{"compound": "HfTi5N5", "space_group": "C2/m", "method": "DFT (r2SCAN)", "DOS within ~0.4 eV of E_F [states/eV per atom]": 0.459}
{"compound": "PdCu", "space_group": "#166", "system": "neutral interstitial C atom (C_i), 32-atom cell", "method": "DFT (r2SCAN)", "DOS within ~0.4 eV of E_F [states/eV per atom]": 0.455}
{"compound": "InAlPSb", "space_group": "#156", "system": "neutral In-site vacancy (VIn), 36-atom cell", "method": "DFT (r2SCAN)", "DOS within ~0.4 eV of E_F [states/eV per atom]": 0.169}
{"compound": "HfTiS2Se2", "space_group": "#12", "method": "r2SCAN+D3(BJ)", "DOS within ~0.4 eV of E_F [states/eV per atom]": 0.287}
{"compound": "ordered In0.5Ga0.5S", "space_group": "#140", "system": "neutral S-site vacancy (VS), 32-atom cell", "method": "hybrid DFT (HSE06)", "DOS within ~0.4 eV of E_F [states/eV per atom]": 0.057}
{"compound": "Y2RhPt5", "space_group": "#55", "system": "neutral Pt antisite on the Rh site (PtRh), 32-atom cell", "method": "r2SCAN+SOC", "DOS within ~0.4 eV of E_F [states/eV per atom]": 0.723}
{"compound": "V2CS", "space_group": "#194", "system": "Zr substituting for vanadium (Zr_V), 1 in 16", "method": "WC", "DOS within ~0.4 eV of E_F [states/eV per atom]": 0.679}
{"compound": "InNiSb", "space_group": "F-43m", "system": "neutral Sb vacancy, 24-atom cell", "method": "DFT (r2SCAN)", "DOS within ~0.4 eV of E_F [states/eV per atom]": 0.388}
{"compound": "Mg4La2NiAu", "space_group": "#38", "method": "hybrid DFT (HSE06)", "DOS within ~0.4 eV of E_F [states/eV per atom]": 0.480}
{"compound": "PtAgBi2", "space_group": "P-3m1", "system": "Mg substituting for Bi, 1 in 18", "method": "AM05", "DOS within ~0.4 eV of E_F [states/eV per atom]": 0.369}
{"compound": "Zn4InPbSi2As8", "space_group": "#38", "method": "revTPSS", "DOS within ~0.4 eV of E_F [states/eV per atom]": 0.306}
{"compound": "CoNi4Si10", "space_group": "#87", "method": "hybrid DFT (HSE06)", "DOS within ~0.4 eV of E_F [states/eV per atom]": 0.148}
{"compound": "Sc2AgGa", "space_group": "#123", "system": "neutral Ag antisite on the Sc site (AgSc), 32-atom cell", "method": "DFT (r2SCAN)", "DOS within ~0.4 eV of E_F [states/eV per atom]": 0.657}
{"compound": "MgCo2B2", "space_group": "#139", "method": "DFT (PBEsol)", "DOS within ~0.4 eV of E_F [states/eV per atom]": 0.356}
{"compound": "delta-Al3Ni2", "system": "Sn substituting for Al (SnAl) (11-fold site), 1 in 18", "method": "rev-vdW-DF2", "DOS within ~0.4 eV of E_F [states/eV per atom]": 0.272}
{"compound": "Ti5NbCo6", "space_group": "#12", "system": "Fe substituting for Co (FeCo) (next to 5 Co, 2 Nb and 6 Ti), 1 in 12", "method": "DFT (PBEsol)", "remark": "doubtful: it relaxed to a cell whose proportions differ from the given one's by over 8%", "DOS within ~0.4 eV of E_F [states/eV per atom]": 0.943}
{"compound": "Sc4Sb2AsTe", "space_group": "P2/m", "system": "Ga substituting for Sc (next to 2 As, 3 Sb and 1 Te), 1 in 16", "method": "DFT (LDA)", "DOS within ~0.4 eV of E_F [states/eV per atom]": 0.320}
{"compound": "SrLaAuIn", "space_group": "#216", "system": "neutral Sr-site vacancy (VSr), 32-atom cell", "method": "DFT (PBEsol)", "DOS within ~0.4 eV of E_F [states/eV per atom]": 0.708}
{"compound": "TiMo5Ir2", "space_group": "#115", "system": "neutral Mo-site vacancy (VMo) (next to 2 Ti), 32-atom cell", "method": "DFT (r2SCAN)", "DOS within ~0.4 eV of E_F [states/eV per atom]": 0.946}
{"compound": "TaW3SSe7", "space_group": "#6", "system": "neutral interstitial Se (Se_i), 24-atom cell", "method": "DFT (r2SCAN)", "remark": "doubtful: the cells may differ in a second way, such as a distortion that only some of them made, so their differences needn't come from the stated change", "DOS within ~0.4 eV of E_F [states/eV per atom]": 0.233}
{"compound": "PtIn5", "space_group": "#12", "system": "Sn substituting for In (SnIn) (site 3 of 4), 1 in 20", "method": "DFT (r2SCAN)", "DOS within ~0.4 eV of E_F [states/eV per atom]": 0.258}
{"compound": "manganese aluminum", "space_group": "#221", "system": "Pt substituting for Mn (PtMn), 25% Pt", "method": "LDA (VWN)", "DOS within ~0.4 eV of E_F [states/eV per atom]": 0.930, "spin polarization near the Fermi level [%]": -49.25, "net spin magnetisation per cell [μ_B]": 4.96, "largest local magnetic moment (spin contribution) [μ_B]": 1.755}
{"compound": "Ni2AgAl3", "space_group": "#156", "system": "neutral Ni-site vacancy (VNi) (6-fold site), 24-atom cell", "method": "hybrid DFT (HSE06)", "DOS within ~0.4 eV of E_F [states/eV per atom]": 0.348}
{"compound": "Y2IrIn", "space_group": "#123", "system": "Hg substituting for In (HgIn), 1 in 8", "method": "r2SCAN+SOC", "DOS within ~0.4 eV of E_F [states/eV per atom]": 0.532}